Simulation summary

crystal; space group; theory; enthalpy of formation [eV/atom]
cubic BaPt3As3; No. 223; DFT (r2SCAN); -0.68
NaInF4; P31; DFT (r2SCAN); -2.90
rhombohedral Cs3Ce3YS8; No. 166; r²SCAN+rVV10; -2.13
rhombohedral Hf2FeCo3; No. 166; DFT (r2SCAN); -0.28
rhombohedral KNaPb2Br6; No. 146; r²SCAN+rVV10; -1.35
Rb2MgH3F; Immm; DFT (r2SCAN); -1.08
V2WFe; P4/mmm; DFT (r2SCAN); -0.04
LiTl2SnBr6; P21/c; r²SCAN+rVV10; -1.01